Formula, Symmetry, Case, Theory, Calculated widest gap near the Fermi level [eV], Calculated gap between filled and empty levels [eV], lab value
rhombohedral Bi2Se3, R-3m, "substitutional cobalt on the bismuth site, 1 in every 14 substituted", HISS, 1.281, 1.281, "undoped Bi2Se3 (tetradymite, R-3m): band gap = 0.27 eV (298 K)"